Calculated properties

Crystal, Symmetry, Method, Mean net atomic charge of Ca from Bader analysis [e], Mean net atomic charge of La from Bader analysis [e], Mean net atomic charge of Zn from Bader analysis [e]
Ca2La2Zn3, R-3m, DFT-r2SCAN, 1.19, 1.09, -1.52